DFT results

According to SOGGA, thallium substituting for aluminum (Tl_Al) in niobium aluminum carbide Nb3Al2C (space group P4132) (substituted fraction x = 1/8) has a calculated gap between the highest occupied and lowest unoccupied levels of 0.000 eV.
At the hybrid DFT (HSE06) level, germanium substituting for antimony (Ge_Sb) (next to 1 Ga and 3 In) in Ga6In2As5Sb3 (space group P3m1) (substituted fraction x = 1/9) shows a calculated gap between the highest occupied and lowest unoccupied levels of 0.000 eV.
According to r2SCANh, LaBiO4 (space group P21/c) has a calculated gap between the highest occupied and lowest unoccupied levels of 2.188 eV.
According to r2SCAN+D3(BJ), titanium substituting for vanadium (Ti_V) (next to 3 F and 3 O) in V4O3F5 (space group Imm2) (substituted fraction x = 1/12) has a calculated gap between the highest occupied and lowest unoccupied levels of 0.000 eV.